Calculated properties

r2SCAN+rVV10 predicts that a loss peak (mostly the symmetric C-H stretch of CH3 bonded to O) in the infrared difference spectrum (after less before, reacting groups only, field normal to the surface, 20 cm-1 line width) of the step O-Hf(OMe)3* + H2S → O-Hf(OMe)2(SH)* + MeOH (earlier: Hf(OMe)4 monomer binds at O-H and loses OMe as MeOH) on α-cristobalite SiO2(101) with 4.9 single silanols per nm² (1.6 nm² cell) (remark: such values missed their lab check in r2SCAN+rVV10; the product may have lower forms) has a harmonic normal-mode frequency of 2988 cm⁻¹.